DFT results

crystal & symmetry & method & result \\
\hline
Cl3 I1 Tc1 & Cc & r2SCAN+rVV10 & energy above the ground-state hull 10 meV per atom; cohesive energy 3.23 eV atom⁻¹; mass per unit volume 3.91 g/cm3; formation energy with SOC -0.823 eV atom⁻¹ \\
Hf1 Np1 S4 & C2/m & r2SCAN+rVV10 & shortest Hf–S bond length 2.53 Å; shortest Np–S bond length 2.69 Å \\
In1 Sc4 & I4/m & r²SCAN & average atomic basin volume of scandium from Bader analysis 19.0 Å³; average atomic basin volume of indium from Bader analysis 39.6 Å³ \\
CaIrSi2 & Cmcm & r²SCAN & bare conduction-electron plasma energy Ep 4.41 eV; lowest principal unscreened plasma frequency 3.34 eV; energy of the lowest plasmon mode 17.60 eV; solar absorptivity of the opaque material 48 %; T_vis of a 10 nm film 35 %; hyperbolic bandwidth 0.00 eV \\
Au1 La3 Sn3 & C2/m & r²SCAN & lanthanum 5d density of states at the Fermi energy per eV per lanthanum atom 0.70; lanthanum 4f density of states at the Fermi energy per eV per lanthanum atom 0.061; gold 5d density of states at the Fermi energy per eV per gold atom 0.057; tin 5s density of states at the Fermi energy per eV per tin atom 0.015; tin 5p density of states at the Fermi energy per eV per tin atom 0.22 \\
Ba4 Co1 O12 Os2 & R-3m & r2SCAN+U & spontaneous magnetization 0.045 T; spin polarization ratio at the Fermi level -100 % \\
Ca1 Na2 O4 Ti1 & I-42m & r²SCAN & average Bader charge of Na 0.86 e; average Bader charge of Ca 1.57 e; average Bader charge of Ti 2.19 e; average Bader charge of O -1.37 e \\
K2 Pa1 Te4 Tl1 & P2/m & r2SCAN+rVV10 & energy offset between the first and second valence bands 0.49 eV \\
I4 Pb1 V1 & C2/m & r2SCAN+U+rVV10 & magnetic moment per atom 0.5 μ_B/atom \\
GeBr2 (germanium(II) bromide) & Cmce & r2SCAN+rVV10 & effective hole mass parallel to b 0.89 mₑ; hole effective mass along c 1.1 mₑ; mh* along a 1.5 mₑ \\
Co1 Mn2 O9 Sr4 & P1 & r2SCAN+U & elastic stiffness constant C11 285 GPa; elastic stiffness constant C12 59.9 GPa; elastic stiffness constant C13 59.4 GPa; elastic stiffness constant C22 199 GPa; elastic stiffness constant C23 76.3 GPa; elastic stiffness constant C33 199 GPa \\
Mg2InAl & P4/mmm & r²SCAN & Im ε_inter at ħω = 0.5 eV 27; Im ε_inter at ħω = 0.75 eV 16; Im ε_inter at ħω = 1 eV 11; Im ε_inter at ħω = 1.25 eV 22; Im ε_inter at ħω = 1.5 eV 45; Im ε_inter at ħω = 2 eV 32 \\
ordered Ba0.25Sr0.5Ca0.25 & Pmmm & r²SCAN & intraband plasma frequency 1.63 eV; rms band velocity at the Fermi level 2.83 ×10⁵ m/s; resistivity–mean free path product (ρλ) 58.0 ×10⁻¹⁶ Ω m²; min. plasma freq. 1.56 eV; ωp,max 1.72 eV; resistivity–mean free path product along the best axis 53.9 ×10⁻¹⁶ Ω m² \\
C14H17N3O5 & P-1 & r2SCAN+rVV10 shifted to the HSE06 gap & long-wavelength limit of the optical refractive index n∞ 1.74; ion-clamped dielectric constant 3.03; RI at 589 nm 1.78; double refraction at long wavelengths 0.374; birefringence (λ = 589 nm) 0.413; V-number 22 \\
ordered LaCu2Sn1.5Ge0.5 & P-4m2 & r²SCAN & N(EF) 0.35 per eV per atom \\
Cd1 Cl5 Li1 Tl2 & Cmc21 & r2SCAN+rVV10 & Tl 6s electron count per atom (filled states) 1.9; VBM-referenced center of mass of the occupied Tl 6s partial DOS -3.19 eV; Tl 6p electron count per atom (filled states) 0.8; Cd 4d electron count per atom (filled states) 10; VBM-referenced center of mass of the occupied Cd 4d partial DOS -7.59 eV; Cl 3p electron count per atom (filled states) 5.6 \\
F6 Ni2 Sr1 & P-31m & HSE & computed band-gap energy 6.3 eV \\
C12H15Cl2O4P & P21 & r2SCAN+rVV10 & computed minimum direct band gap 4.27 eV \\
BaSn2Te3 & Pmc21 & r2SCAN+rVV10 & principal component of the electric field gradient at the barium site 4.68 ×10²¹ V/m²; η of the EFG at Ba 0.34; Ba NQCC (absolute value) 26.7 MHz; highest nuclear quadrupole resonance frequency of barium 13.6 MHz \\
Ca4Au3Ge & Pmm2 & r²SCAN & Im ε_inter at ħω = 3 eV 7.9; Im ε_inter at ħω = 5 eV 5.5 \\
As2 Ca1 Ir1 Rh1 & I-4m2 & r²SCAN & mean imaginary part of the interband dielectric function from 800 to 2500 nm 26 \\
In2 La1 Pt1 & Cmcm & r²SCAN & ε1 at 633 nm -1.9; absorptive part ε2 of the complex permittivity for 633 nm light 16 \\
Ni1 Pt1 Rh1 Zn1 & I-4m2 & r²SCAN & ε1 at 633 nm -8.0; absorptive part ε2 of the complex permittivity for 633 nm light 27 \\
pyrochlore KOs2O6 & - & r²SCAN & N(EF) 0.25 per eV per atom \\